Computed values

Q: What does DD-PBE0 on HSE06 geometries give for Sc on Si's site next to Si on C's site in 4H-SiC in P63mc (4H polytype, charge 0, spin 1/2, on the quasi-cubic site of C and the quasi-cubic site of Si, about C3v symmetry, nucleus: Si with 4 C at 1.88 to 1.96 Å, 6.77 Å from the atom with the most spin)?
A: The local spin population from Voronoi analysis is 0.006 electrons.

Task: estimate the PBEsol on HSE06 geometries result for Se replacing O (Se_{O}) in baddeleyite-type HfO2 (charge -1, spin 1/2, on the O site with 3 Hf at a mean 2.08 Å, about C1 symmetry, nucleus: Hf with 6 O at 2.13 to 2.25 Å and 1 Se at 2.47 Å, with the most spin).
Answer: local spin population from Voronoi analysis 0.263 electrons

Task: estimate the PBEsol on HSE06 geometries result for La on Zr's site next to Sc on Hf's site in HfZrO4 in Pc (polar orthorhombic phase, Hf and Zr in alternate (001) planes, charge -1, spin 1/2, about C1 symmetry, nucleus: La with 8 O at 2.30 to 2.93 Å, part of the defect, 2.31 Å from the atom with the most spin) (remark: this charge is never the stable one).
Answer: local spin population from Voronoi analysis 0.037 electrons

Task: estimate the DD-PBE0 on HSE06 geometries result for a Na interstitial defect adjacent to a substitutional Au dopant (Na_{i}–Au_{Si}) in diamond cubic Si in #227 (charge -1, spin 1/2, about C1 symmetry, nucleus: Si with 3 Si at 2.34 to 2.42 Å, 1 Au at 2.50 Å and 1 Na at 2.77 Å, with the most spin).
Answer: local spin population from Voronoi analysis 0.246 electrons

Q: What does DD-PBE0 on HSE06 geometries give for Sr replacing Al (Sr_{Al}) in 2H-AlN (charge +2, spin 3/2, about Cs symmetry, nucleus: Al with 4 N at 1.84 to 1.91 Å, 1.91 Å from the atom with the most spin, mean of 4 alike) (remark: the ground state is unsure)?
A: The local spin population from Voronoi analysis is -0.005 electrons.

Q: What does hybrid DFT (HSE06) give for Cr on Al's site in α-Al2O3 in R-3c (charge +2, spin 1/2, about C1 symmetry, nucleus: Al with 6 O at 1.82 to 2.05 Å, 2.84 Å from the atom with the most spin)?
A: The local spin population from Voronoi analysis is 0.004 electrons, the integrated s spin density inside the atomic PAW sphere is 0.002 electrons and the spin-up minus spin-down p occupation in the atom's PAW sphere is 0.002 electrons.

Task: estimate the r2SCAN on HSE06 geometries result for N replacing O adjacent to F replacing O (N_{O}–F_{O}) in ZrSiO4 in #141 (charge -1, spin 1/2, about Cs symmetry, nucleus: Si with 4 O at 1.61 to 1.63 Å, 3.67 Å from the atom with the most spin, mean of 2 alike) (remark: this charge is never the stable one).
Answer: local spin population from Voronoi analysis 0.006 electrons

Task: estimate the PBEsol on HSE06 geometries result for Ti replacing Ga (Ti_{Ga}) in 3C-GaP (charge -1, spin 1, about Td symmetry, nucleus: Ga with 4 P at 2.35 to 2.36 Å, 7.72 Å from the atom with the most spin, mean of 12 alike).
Answer: local spin population from Voronoi analysis 0.002 electrons

Q: What does hybrid DFT (HSE06) give for O on the N site adjacent to F replacing O (O_{N}–F_{O}) in sinoite (Si2N2O) (charge +1, spin 1/2, about C1 symmetry, nucleus: Si with 2 N at 1.71 Å and 1 O at 1.86 Å, with the most spin) (remark: this charge is never the stable one)?
A: The local spin population from Voronoi analysis is 0.555 electrons, the integrated s spin density inside the atomic PAW sphere is 0.147 electrons, the spin-up minus spin-down p occupation in the atom's PAW sphere is 0.164 electrons and the d-orbital spin population in the atom's PAW sphere is 0.007 electrons.

Q: What does PBEsol on HSE06 geometries give for Co on Ge's site in diamond-cubic Ge in Fd-3m (at the measured lattice, charge -2, spin 3/2, about Td symmetry, nucleus: Ge with 1 Co at 2.35 Å and 3 Ge at 2.45 Å, 2.35 Å from the atom with the most spin, mean of 4 alike)?
A: The local spin population from Voronoi analysis is 0.068 electrons.

Task: estimate the DD-PBE0 on HSE06 geometries result for Cu replacing La (Cu_{La}) in hexagonal La2O3 (charge -1, spin 1/2, about Cs symmetry, nucleus: La with 7 O at 2.36 to 2.82 Å, 4.03 Å from the atom with the most spin, mean of 2 alike).
Answer: local spin population from Voronoi analysis 0.003 electrons

Task: estimate the PBEsol on HSE06 geometries result for Rh replacing Sn (Rh_{Sn}) in rutile SnO2 (charge 0, spin 1/2, about D2h symmetry, nucleus: Sn with 6 O at 2.06 to 2.07 Å, 3.7 Å from the atom with the most spin, mean of 4 alike).
Answer: local spin population from Voronoi analysis 0.000 electrons